Calculated properties

DFT (r2SCAN) run on AlAs2Bi2In3 in Fmm2 finished: mass density = 6.173 g cm⁻³, mean nearest-neighbour (NN) spacing = 2.634 Å, unit-cell parameter a = 8.885 Å, unit-cell parameter b = 8.957 Å, unit-cell parameter c = 12.70 Å, average Bi-site bond length (4 nearest neighbors) = 2.831 Å
DFT-LDA run on CuInNbNi in F-43m, in the HfNiCuIn lattice finished: magnetization M = 0.00 μ_B/atom
optPBE-vdW run on InNScTi2 in P4/mmm finished: average volume per atom = 15.9 Å^3/atom
DFT (r2SCAN) run on Ir2Si3 in P-3m1 finished: average volume per atom = 14.5 Å^3/atom
HISS run on Ag2Ca in Imma, biaxially strained by +3% in the (010) plane finished: minimum optical phonon frequency ω_min at the Γ point (imaginary modes negative) = 56.63 cm-1
DFT (PBEsol) run on cadmium germanium phosphide chalcopyrite finished: minimum optical phonon frequency ω_min at the Γ point (imaginary modes negative) = 60.14 cm-1
PET-OMAD-S (machine-learned potential) run on Al3RuTi2 in P3m1 finished: average volume per atom = 15.5 Å^3/atom
DFT (r2SCAN) run on CuNiO2 in C2/m, biaxially strained by -1% in the (001) plane (remark: doubtful) finished: largest local magnetic moment (spin contribution) = 1.548 μB, E(ε) − E(0) = 1.787 meV per atom, ⟨σ_∥⟩ (tension positive) = -3.035 GPa
DFT-LDA run on MnRh2Al in Fm-3m finished: ΔE_f = -0.57 eV/atom
DFT (r2SCAN) run on Ti5Zn in P-6m2, in the MgTi5 lattice finished: mean nearest-neighbour (NN) spacing = 2.889 Å, average Zn-site bond length (12 nearest neighbors) = 2.948 Å
PBE0+SOC run on dicalcium silicate in Fddd finished: theoretical bandgap energy = 6.73 eV
rev-vdW-DF2 run on Se2Te in C2, biaxially strained by -1.5% in the (010) plane finished: average volume per atom = 27.5 Å^3/atom
PET-MAD-S 1.6 (machine-learned potential) run on MoO6Sr2W in P-1 (remark: doubtful: the cell and its end members may not have kept one structure) finished: mixing enthalpy with respect to C2/m SrMoO3 and C2/m SrWO3 = -22.39 meV per atom
HSE06+BSE run on r-boron nitride in R3m, under 4 GPa finished: exciton binding energy (lowest direct state) = 0.735 eV, spectral position of the lowest-energy bright exciton = 5.314 eV, index of refraction n at a wavelength of 589 nm accounting for electron-hole attraction = 2.246; vs measured: BN (hexagonal, P63/mmc) at ambient pressure: exciton binding energy 130 meV; BN (zinc blende, F-43m) at ambient pressure: refractive index 2.1 (300 K, infrared)
DFT (PBEsol) run on cesium hexafluoroiodate(V) in R-3m (remark: without LO-TO splitting) finished: ω_max(Γ) = 558 cm-1
r²SCAN+D3(BJ)-ATM run on AsBe3H3Sb2Sr3 in R3 finished: mean high-frequency relative permittivity = 8.309, n_∞ (orientational average) = 2.882
DFT (PBEsol) run on Y2IrCuC in P4/mmm finished: bulk elastic modulus = 126 GPa
evGW0@r²SCAN run on AlNbO4 in P2/c, +2% biaxial strain in the (100) plane finished: theoretical bandgap energy = 5.07 eV
PET-OMat-S (machine-learned potential) run on Hf3Sn2Ta3 in R32 finished: bulk elastic modulus = 118 GPa
optB88-vdW run on gold cyanide in P6mm finished: minimum optical phonon frequency ω_min at the Γ point (imaginary modes negative) = 221.1 cm-1
DFT (r2SCAN) run on NaBaTa2O6 in P4/mmm finished: DOS within ~0.2 eV of E_F = 0.170 states/eV per atom
DFT (PBEsol) run on TiVGe in Pmm2 (remark: without LO-TO splitting) finished: ω_max(Γ) = 374 cm-1
DFT-LDA run on AuCu4InSn2 in Pmm2 finished: ΔE_f = 0.11 eV/atom
PET-OMat-S (machine-learned potential) run on Ni2AgGa2 in P-3m1 (remark: without LO-TO splitting) finished: ω_max(Γ) = 254 cm-1